Simulation summary

According to DFT (LDA), MnAu₅ [P-62m] has a net spin moment of 0.7 μB/atom.
According to r²SCAN+rVV10, Sr₄CoAu [P4/mmm] has a net spin moment of 0.3 μB/atom.
According to DFT (LDA), NiC2N2SeS [Cm] has a net spin moment of 0.3 μB/atom.
At the AM05 level, β-NiMn shows a net spin moment of 2.1 μB/atom.